1. amorphous Si3N4 with 4.3 NH2 and 4.3 NH per nm², reaction N-H* + SiCl4 → N-SiCl3* + HCl, 1.16 nm² cell, gas at 10 Pa: transition-state theory on optB88-vdW//r2SCAN+rVV10 (remark: r2SCAN+rVV10 missed its lab check on sticking probabilities; its edge-sharing tetrahedra may be unusually reactive; one patch of a glass that a learned potential made; the adsorbed by-product has given its proton to another atom; the slab has a lower form) log10(k_−1/s⁻¹) for the reverse step at 250 °C -0.9
2. Ru(0001) surface with a (2×2) quarter-monolayer oxygen overlayer at hcp sites and 7.9 subsequently adsorbed fluorine atoms per nm², reaction F(g) → F(surface), 1.01 nm² cell: r2SCAN+rVV10 (remark: this method missed its lab check) average ΔE of reaction over the coverage range from zero to the present coverage -4.01 eV
3. dissociation of gaseous WCl$_{5}$(NCO) into WCl$_{5}$ and NCO: r2SCAN-D4//ωB97X-D3(BJ) (remark: not checked against measurements) energy required to break the bond at T = 0 K 2.90 eV
4. amorphous InGaZnO$_{4}$ generated with a cooling rate of 270 K/ps, O atom (bonded to 3 Ga; 2.55 Å from the defect) at interstitial H (charge +1; as a hydroxyl; nearest metals Zn at 2.2 Å, Ga at 2.4 Å, Zn at 2.6 Å, Zn at 2.7 Å and In at 2.7 Å): r2SCAN (remark: not checked against measurements; a learned potential made the glass; without the cell's charged background, about 0.2 eV higher per unit of positive charge; with the core hole its sign may differ) initial-state O 1s core-level binding energy shift relative to the O average in the defect-free film 0.25 eV, ΔE$_{B}$(O 1s, initial state) with respect to the same site in the defect-free cell 0.16 eV
5. aluminum nitride, nitrogen vacancy, net spin 1 μB at charge 0 and 0 μB at charge -1: HISS (remark: the spin is unsure; such values missed their lab check) vertical photoluminescence energy for electron capture at charge 0 0.32 eV, vertical optical ionization energy, electron to the conduction band, initial charge state -1 2.11 eV, E$_{em}$^vert (h⁺ capture, initial q = -1) 4.51 eV, E$_{opt}$ (vertical), hole photoionization to the valence band from charge 0 6.29 eV
6. HN(CH$_{3}$)$_{2}$ on MnP-type RhSi(011), Si-terminated, in the b < a < c axis setting: rev-vdW-DF2 (remark: this method missed its lab check) adsorption energy, with more negative values meaning stronger binding -1.60 eV, E$_{f}$ [CH$_{4}$(g)/NH$_{3}$(g)/H$_{2}$(g) reference] 0.29 eV
7. amorphous Ga-Zn-O with Ga:Zn = 1:2, Zn atom (bonded to 4 O; 3.15 Å from the defect) at interstitial H (charge +1; as a hydroxyl; nearest metals Zn at 2.5 Å, Zn at 2.5 Å, Zn at 2.7 Å, Zn at 2.9 Å and Zn at 3.2 Å): LAK on r2SCAN geometries (remark: such values missed their lab check; a learned potential made the glass; includes a lasting rearrangement of the glass) nuclear quadrupole coupling constant C_Q of ⁶⁷Zn -13.1 MHz
8. the gas-phase dissociative electron attachment e⁻ + C2N2 → CN⁻ + CN, parent molecule: cyanogen: CCSD(T)//ωB97X-D3(BJ) (remark: not checked against measurements) 0 K thermochemical limit for the reaction 1.98 eV